Calculated properties

Formula & Space group & Functional & Harmonic mean of the directional hole effective masses [m₀] & Maximum phonon frequency at Γ (simulation cell) [1/cm] & Energy relative to the composition-weighted average of Ga$_{2}$Se$_{2}$Te and Ga$_{2}$S$_{2}$Te in their I41md forms [meV/atom] \\
\hline
monoclinic Ga$_{4}$Se$_{3}$STe$_{2}$ & Cm & DFT (r2SCAN) & 0.508 & 340.3 & 0.625 \\